Calculated properties

We ran DFT (PBEsol) on trigonal Ti6O (P-31m) (under uniaxial strain of +2% in the [0001] direction, other dimensions fixed) and found that its electronic DOS in a window of about ±0.2 eV centered on the Fermi energy is 0.791 states/eV per atom, its strain energy Es is 5.072 meV atom⁻¹ and its tension-positive uniaxial stress is 5.193 GPa.
When monoclinic TiSTe (P2/m) is calculated with r²SCAN+SOC, the electronic DOS in a window of about ±0.2 eV centered on the Fermi energy is 0.284 states/eV per atom.